Calculated properties

Within HSEsol, a (11-20) film of KYbS2 (about 8 Å thick, with Cs for the outermost K) (remark: 4f levels left out) is found to have a theoretical band gap of 3.26 eV.

P4N6O in Pnnm was studied in TASK, where its theoretical band gap equals 5.88 eV.